Simulation summary

According to r2SCAN+rVV10, non-polar orthorhombic (Pbcn) Hf0.75Zr0.25O2 with uncompensated vacancies on 1.56% of the O sites (stress-free, one quasi-random Hf24Zr8O63 cell) has a mean Bader charge of Hf of 2.74 e, a mean Bader charge of Zr of 2.55 e and a mean Bader charge of O of -1.37 e.

According to transition-state theory on optB88-vdW//r2SCAN+rVV10, bis(ethylcyclopentadienyl)ruthenium adsorbed on a full inhibitor layer of aniline (bound by aniline + OH* → C6H6N* + H2O; 2.3 per nm²) on hydroxylated m-ZrO2(-111), bridging OH coverage 4.5 nm⁻² (1.33 nm² cell) (remark: not checked against measurements; with estimated vibrations) has a Arrhenius activation energy of molecular desorption (250 °C) of 1.10 eV, a log10 of the rate constant of molecular desorption in s⁻¹ (150 °C) of 5.2, a log10 of the rate constant of molecular desorption in s⁻¹ (250 °C) of 7.7 and a log10 of the rate constant of molecular desorption in s⁻¹ (350 °C) of 9.4.

According to r2SCAN meta-GGA, yttrium-doped wurtzite Al0.67Sc0.33N (8.33% of cation sites) ((0001) film at +3% biaxial strain, one quasi-random Al28Sc16Y4N48 cell) (remark: not checked against measurements) has a lattice constant a of 3.429 Å and a lattice constant c of 4.818 Å.

According to r2SCAN meta-GGA, O_{N} in beta-Si3N4 (on the N site with 3 Si neighbours at a mean 1.74 Å, net spin 1 μB at charge -2 and 0 μB at charge -3, in a metastable form at charge -2) (remark: it has rearranged away from the named sites; one charge is never the lowest (negative U); this method missed its lab check) has a transition level above valence band (-2/-3) of 3.07 eV and a transition level below conduction band (-2/-3) of 1.92 eV.

According to HSE06 on r2SCAN+rVV10 geometries, B3 (zinc blende) GaN substitutionally doped with 2.08 cation% Zn and 2.08 anion% O (stress-free, one quasi-random Ga47ZnN47O cell) (remark: not checked against measurements) has an energy relative to the wurtzite phase of 19.1 meV per formula unit.

At the ωB97M-V//r2SCAN+rVV10 with a CCSD(T) cluster correction level, the reaction O-SiH(NMe2)2* → O-SiH(NMeCH2)* + HNMe2 (hydrogen transfer between ligands; following O-H* + SiH(NMe2)3 → O-SiH(NMe2)2* + HNMe2; the grafted Si is bonded to one O of the surface) on α-cristobalite SiO2(101) with 4.9 Q3 silanols (single Si-OH) per nm² (1.63 nm² cell) (remark: not checked against measurements; a lower path may exist; other bonds change too) shows a reverse barrier (from the adsorbed products) of 1.26 eV.

According to TASK on r2SCAN+rVV10 geometries, 2H-MoS2 (space group P63/mmc) doped with 2.3×10²¹ cm⁻³ nitrogen occupying 6.25% of the sulfur sites (bulk layered crystal, periodic array of neutral dopants, at the undoped r2SCAN+rVV10 lattice, no spin-orbit coupling) (remark: not checked against measurements; its carriers are neither clearly free nor bound) has a shift on doping of the lowest level into which the conduction band edge splits of 0.060 eV, a spectral weight of the lowest level into which the conduction band edge splits of 40 %, a shift on doping of the second-lowest level into which the conduction band edge splits of 0.156 eV, a spectral weight of the second-lowest level into which the conduction band edge splits of 23 %, a shift on doping of the third-lowest level into which the conduction band edge splits of 0.260 eV and a spectral weight of the third-lowest level into which the conduction band edge splits of 20 %.

At the ωB97M(2)//PBE0-D3(BJ) level, the gas-phase reaction GaMe2Cl + HF → GaMeFCl + CH4 (remark: not checked against measurements; the barrier from the reactants' complex may be much higher) shows an activation enthalpy at 298 K (one step, from separated reactants) of 39.6 kJ/mol.

According to HSE06 on r2SCAN+rVV10 geometries, monolayer H-MoSTe (S-Mo-Te from bottom to top) on monolayer WSe2 with AbA BaB stacking (sites lettered from the bottom, anions in capitals, strained to a common lattice) (remark: not checked against measurements) has a valence band maximum relative to the vacuum above (at Γ) of -3.925 eV, a share of the valence band maximum on layer 1 from the bottom of 69 %, a share of the valence band maximum on layer 2 from the bottom of 31 %, a conduction band minimum relative to the vacuum above (at 0.56 of the way from Γ to K) of -3.128 eV, a share of the conduction band minimum on layer 1 from the bottom of 1 % and a share of the conduction band minimum on layer 2 from the bottom of 99 %.

According to vdW-DF2, the WCl5 adsorption complex on clean Rh(111) (coverage 1.01 per nm², reacted: split into WCl4 (on Rh) and Cl (on Rh), 1 W-Cl bond opened) (remark: the same calculation in r2SCAN+rVV10 missed its lab check; the clean slab may have lower forms; other products may be lower) has a reactive adsorption energy from the gas (negative if exothermic) of -2.98 eV.

According to GGA-PBEsol, the band of the Si-H stretch of SiH2 bonded to two Si (2 modes per cell) at the reacting site before the step Si2H5* → SiH* + SiH4(g) (at two bonded surface atoms (Si-Si2H5 and Si-H)) on otherwise H-terminated Si(110) (1.3 nm² cell) has a mean length of the stretching bonds of 1.502 Å.

According to RPBE//rev-vdW-DF2, the reaction Mo(NH2)(HF)F2* → Mo(NH2)F2* + HF* on Mo/N-terminated β-Mo2N(001) has an activation barrier from the adsorbed reactant of 0.06 eV.

According to HSE06 hybrid DFT, Ir_{Ga} in InGaZnO4 (indium gallium zinc oxide) (P2/m, No. 10) (Ga and Zn ordered in rows, charge +1, spin 1/2, about Cs symmetry, nucleus: O with 1 Ir at 2.01 Å and 3 In at 2.21 to 2.29 Å, 2.01 Å from the atom with the most spin) has an isotropic ¹⁷O hyperfine coupling a of -1.11 MHz, an axial ¹⁷O hyperfine coupling b (A∥ = a + 2b) of -1.48 MHz, a quadrupole coupling eQVzz/h of ¹⁷O of -4.44 MHz, a field-gradient asymmetry η of 0.06, a net spin on the atom (in its Voronoi cell) of 0.008 electrons and a net p spin on the atom (in its PAW sphere) of 0.003 electrons.

According to rev-vdW-DF2, gaseous Ru(cod)(acac)2 (from the crystal with space group P21/c, 4 formula units per primitive cell) has a dipole moment of 1.41 D, a mean Ru-O bond length of 2.072 Å and a mean Ru-C bond length of 2.175 Å.

According to optB88-vdW//rev-vdW-DF2, MoO2Br2 surface species on an MoSi2(112) slab (tetragonal, Si-terminated) (remark: the same calculation in rev-vdW-DF2 missed its lab check; some starts fell apart, so it may be short-lived) has an adsorption energy (negative if bound) of -3.10 eV and a formation energy (against Mo(s), HBr(g), H2O(g) and H2(g)) of -4.07 eV.

According to DFT-LDA, o-HfO2 (Pca2₁, polar) ((001) film at 0% biaxial strain) (remark: not checked against measurements) has a mean static permittivity (at fixed strain) of 21.1, a static permittivity normal to the film (at fixed strain) of 20.9, a mean optical permittivity of 5.16, a static permittivity along the long axis a (at fixed strain) of 19.0, a static permittivity along b (at fixed strain) of 23.5 and a static permittivity along the polar axis c (at fixed strain) of 20.9.

According to r2SCAN + SOC + Boltzmann transport with a constant relaxation time, ScRhGe (scandium rhodium germanide) (P-62m, No. 189) (r2SCAN structure) (remark: the same calculation in r2SCAN missed its lab check on Hall coefficients for a constant mean free path; the mean Hall coefficient's sign depends on the scattering that is assumed; so anisotropic that a polycrystal's value can lie far from the mean) has an ordinary weak-field Hall coefficient at 295 K (negative if electron-like) (field along a) of 4.39 ×10⁻¹⁰ m³/C, an ordinary weak-field Hall coefficient at 295 K (negative if electron-like) (field along c) of 0.998 ×10⁻¹⁰ m³/C and an ordinary weak-field Hall coefficient at 295 K (negative if electron-like) (averaged over directions) of 3.26 ×10⁻¹⁰ m³/C.

At the HSE06 on r2SCAN+rVV10 geometries level, Sc-Nb co-doped Pbcn HfO2 (3.12 cat.% Sc, 3.12 cat.% Nb) (stress-free, one quasi-random Hf30ScNbO64 cell) (remark: not checked against measurements) shows a highest filled level relative to the polar Pca21 phase's (aligned at the anions) of -0.37 eV and a lowest empty level relative to the polar Pca21 phase's (aligned at the anions) of 0.20 eV.

According to PBEsol ΔSCF on r2SCAN+rVV10 geometries, a surface Co atom (bonded to H and 7 Si; 0.6 Å below the adsorbate-free surface's top heavy atom) beside reacted SiH2(NEt2)2 (split into C8H21N2Si (on Co and Si) and H (on Co)) on (111)-oriented CoSi2 with a bare surface ending in the atomic planes Si, Co, Si (coverage 0.91 per nm²) (remark: its lab check passed, but had no case like this; other products may be lower) has a core-level Co 2p3/2 binding-energy shift (relative to the substrate's own line) of 0.01 eV.

At the r2SCAN meta-GGA level, Sb substituted at the Ni position in non-crystalline Zr61Ni39 (mean over sites) (remark: a learned potential made the glass) shows a Bader charge of Sb of -1.24 e, a Bader volume of Sb of 25.9 Å³, a magnetic moment of Sb of 0.0 μB and a distance from Sb to its nearest atom of 2.56 Å.

At the PBE0-D4//rev-vdW-DF2 level, gaseous AlBr3 in the saturated vapor over solid Al2Br6 (molecular crystal, space group P21/c, 2 formula units per primitive cell) (remark: the same calculation in rev-vdW-DF2 missed its lab check on differences between like compounds; melting and decomposition are ignored; a very soft mode may overstate the entropy and pressure) shows a mole fraction (at the temperature where the vapor pressure is 1 Torr) of 0.0015.

According to ωB97M-V//ωB97X-D3(BJ), cleavage of the TaCl2(OH)–Cl bond in gas-phase TaCl3(OH) (remark: not checked against measurements; a ground state's spin is unsure; spin-contaminated) has a bond dissociation energy at 0 K of 4.21 eV.

According to r2SCAN + T-matrix and Boltzmann transport, Pt_{Sn} in rutile SnO2 (P4_2/mnm, No. 136) (neutral, 1e20 defects/cm³, averaged over directions) (remark: this method missed its lab check) has a reduction of the lattice thermal conductivity at 300 K of 11 % and an added thermal resistivity at 300 K of 2.7 m K/kW.

At the r2SCAN+rVV10 level, bis(ethylbenzene)molybdenum adsorbed on a full inhibitor layer of butylphosphonic acid (bound by BuPO3H2 → PC4H10O3* + ½ H2; 5.6 per nm²), less one molecule per cell, on clean (100) surface of TiN (1.78 nm² cell) (remark: not checked against measurements; its electronic state is in doubt) shows a molecular adsorption energy (negative if bound) of -0.58 eV.